Calculated properties

compound & space group & case & functional & remark & result \\
\hline
cubic yttria & No. 206 & N substitutional on O, overall spin moment 1 μB when the defect charge is +4, 2 μB when it is +3, metastable arrangement when it is +3 & HISS & it has rearranged away from the named sites; one charge is never the lowest (negative U); a lower electronic state was found; such barriers missed their lab check, and real ones can be far lower & Marcus electron-capture barrier, q = +4 0.76 eV \\
beta-gallium(III) oxide & - & complex of an O vacancy and an Al substitutional on Ga, with the Ga site 6-coordinated by O (⟨d⟩ = 2.00 Å) and the O site 3-coordinated by Ga (⟨d⟩ = 1.87 Å), net spin moment 1 μ_B at q = +1, 0 μ_B at q = 0, q = +1 metastable & HISS & one charge is never the lowest (negative U); the pair isn't bound at some charges; such barriers missed their lab check, and real ones can be far lower & Marcus electron-capture barrier, q = +1 0.22 eV \\